AsC₄PSb₂Sc₈ (#44)
functional: OFR2
remark: doubtful: it includes the strain energy of another functional's geometry
energy of mixing from Sc4C2SbAs and Sc4C2SbP in the P-6m2 structure: 2.216 meV/atom